Crystal & Space group & System & Functional & Remark & Isotropic ²⁷Al hyperfine coupling a [MHz] & Axial ²⁷Al hyperfine coupling b (A∥ = a + 2b) [MHz] \\
\hline
wurtzite aluminium nitride & - & Ca-on-Al substitution (Ca_Al), charge +1, spin 1, about Cs symmetry, nucleus: Al with 4 N at 1.86 to 1.91 Å, 1.91 Å from the atom with the most spin, mean of 2 alike & PBEsol on HSE06 geometries & the isotropic part lacks core polarization & -8.39 & 0.26 \\
hexagonal lanthanum sesquioxide & - & complex of an Al-on-La substitution and a F-on-O substitution (Al_La–F_O), charge 0, spin 1/2, on the O site with 6 La at a mean 2.73 Å, about C1 symmetry, nucleus: Al with 4 O at 1.79 to 1.81 Å, part of the defect, 3.95 Å from the atom with the most spin & r2SCAN on HSE06 geometries & the cell is far too small for this state; the isotropic part lacks core polarization & 13.9 & 0.37 \\
α-aluminum(III) oxide & R3̄c & complex of a Zr-on-Al substitution and an interstitial H atom (Zr_Al–Hᵢ), charge -2, spin 1, about C3 symmetry, nucleus: Al with 1 H at 1.61 Å and 6 O at 1.88 to 2.15 Å, 3.4 Å from the atom with the most spin & r2SCAN on HSE06 geometries & the isotropic part lacks core polarization & -5.08 & -0.01 \\